{"compound": "NbWIrO9", "space_group": "P3", "system": "N substituting for O (next to 1 Ir and 1 W), 1 in 27", "method": "LDA", "density of states within about 0.4 eV of the Fermi energy [states/eV per atom]": 0.339}
{"compound": "TaAu₅", "space_group": "P4/mmm, No. 123", "method": "LDA", "density of states within about 0.4 eV of the Fermi energy [states/eV per atom]": 0.455}
{"compound": "Zr₂IrPtSi₂", "space_group": "Pmn2₁, No. 31", "system": "neutral antisite Zr on the Ir sublattice, supercell size: 24 atoms", "method": "rMS-RPBEl", "density of states within about 0.4 eV of the Fermi energy [states/eV per atom]": 0.480}
{"compound": "Y2Mn2Ga2B", "space_group": "C2/m", "method": "r2SCAN+rVV10", "density of states within about 0.4 eV of the Fermi energy [states/eV per atom]": 0.582}
{"compound": "Fe₄Pt₃Pd", "space_group": "P4/mmm, No. 123", "method": "r2SCAN", "density of states within about 0.4 eV of the Fermi energy [states/eV per atom]": 0.620, "spin polarisation near the Fermi level [%]": -57.42, "largest local magnetic moment (spin contribution) [μ_B]": 3.282}
{"compound": "GdCo₃Ga₂", "space_group": "P6/mmm, No. 191", "method": "r2SCAN", "density of states within about 0.4 eV of the Fermi energy [states/eV per atom]": 0.703, "spin polarisation near the Fermi level [%]": -30.83, "largest local magnetic moment (spin contribution) [μ_B]": 6.913}
{"compound": "Mg₃La₄Ag", "space_group": "P4/mmm, No. 123", "system": "neutral native La interstitial, supercell size: 32 atoms", "method": "LDA", "density of states within about 0.4 eV of the Fermi energy [states/eV per atom]": 0.909}
{"compound": "Sc4PtZn2Ga", "space_group": "R-3m", "system": "Lu substituting for Sc (8-fold site), 1 in 16", "method": "HSE06", "density of states within about 0.4 eV of the Fermi energy [states/eV per atom]": 0.388}